Computed values

* orthorhombic SrCaSi (Pnma, #62), neutral Sr-site vacancy (VSr), supercell size: 24 atoms: r²SCAN average nearest-neighbor outward relaxation at the defect site -0.039 Å, largest host-atom relaxation distance 0.326 Å
* Pb3ZrTi2O9 (Pmm2), neutral O vacancy (site 2 of 6), 30-atom cell: GGA-PBE average nearest-neighbor outward relaxation at the defect site 0.094 Å, largest host-atom relaxation distance 0.296 Å
* monoclinic Mg2Cd3Te5 (Cm, #8), neutral Te-site vacancy (VTe) (site 2 of 5), supercell size: 30 atoms: r²SCAN average nearest-neighbor outward relaxation at the defect site -0.287 Å, largest host-atom relaxation distance 1.113 Å
* trigonal In3Ga3As5Sb (P3m1, #156), neutral Ga-site vacancy (VGa) (site 1 of 3), supercell size: 36 atoms: r²SCAN average nearest-neighbor outward relaxation at the defect site -0.093 Å, largest host-atom relaxation distance 0.316 Å
* Al2PAs (R3m), neutral Al-on-As antisite, under +1.2% of biaxial strain in the (0001) plane ({111} on the underlying cubic axes), 28-atom cell: GGA-PBEsol average nearest-neighbor outward relaxation at the defect site 0.100 Å, largest host-atom relaxation distance 0.124 Å
* Ge3Si3N8 (Cc), neutral Si-on-Ge antisite (site 2 of 3), 28-atom cell: GGA-PBE average nearest-neighbor outward relaxation at the defect site -0.085 Å, largest host-atom relaxation distance 0.100 Å
* monoclinic SnGe2O6 (C2, #5), neutral O-site vacancy (VO) (site 3 of 3), supercell size: 36 atoms: r²SCAN average nearest-neighbor outward relaxation at the defect site -0.242 Å, largest host-atom relaxation distance 0.325 Å
* rhombohedral ZrTiN2 (R-3m, #166), neutral N-site vacancy (VN), supercell size: 28 atoms: r²SCAN average nearest-neighbor outward relaxation at the defect site 0.077 Å, largest host-atom relaxation distance 0.116 Å